Computed values

At the HSE06 at r²SCAN's lattice level, N substituting for O complexed with Sr substituting for La in hexagonal lanthana (P-3m1, trigonal) (charge +3, at a 4-fold site of O, C1 but nearly Cs symmetry) shows a mean N–O distance (defect N to 2 O neighbours) of 1.346 angstrom.

At the HSE06 at r²SCAN's lattice level, N on O's site next to Ti on Hf's site in HfO2 (Pca21) (charge +3, at a 3-fold site of O, C1 symmetry) (remark: the structure may be metastable in r2SCAN) shows a mean N–O distance (defect N to 2 O neighbours) of 1.422 angstrom.

According to RPBE at r²SCAN's lattice, N substituting for O complexed with Si substituting for Hf in ordered Hf0.5Zr0.5O2 (Pc, monoclinic) (polar orthorhombic phase, Hf and Zr in alternate (001) planes, charge +3, at a 3-fold site of O, C1 symmetry) has a mean N–O distance (defect N to 2 O neighbours) of 1.470 angstrom and a mean Si–O distance (defect Si to 2 O neighbours) of 1.722 angstrom.